Mg at the Σ5 CSL twist boundary on the (001) plane of fcc Cu, 1.56 solute atoms per nm²; RPBE (remark: the same calculation in r2SCAN missed its lab check); min. E_seg, E(most stable segregation site) − E(most stable site in bulk Cu) -0.41 eV